Computed values

With r2SCAN meta-GGA, we obtain for O diffusion along the coincidence interface of Mo(110) with Ru(0001) (matched at 15:16 surface cells, rotated by 24.7°, Ru strained by 3% and 0.9%) (remark: this method missed its lab check; an idealized interface) an interstitial O Em ∥ [-111] of 0.84 eV and an interstitial O Em ∥ [1-12] of 0.84 eV. Calculations on grain-boundary diffusion of O along the (11-24)[1-100] symmetric tilt boundary of hcp Ru with RPBE (remark: the same calculation in r2SCAN missed its lab check) yield an interstitial O Em ∥ [1-100] of 1.15 eV and an interstitial O Em ∥ [22-4-3] of 1.14 eV.